r²SCAN+rVV10 gives intermetallic MnRh₂In₄ in P4/mmm, tetragonal a magnetic moment of 0.00 μB per atom. WC predicts that LiMnAu2 in Fm-3m (spins up-up-down-down) has a magnetic moment of 0.00 μB per atom. LDA+U gives ErSBr in Pmmn a magnetic moment of 1.00 μB per atom. WC gives GdKSe2 in R-3m a magnetic moment of 1.75 μB per atom.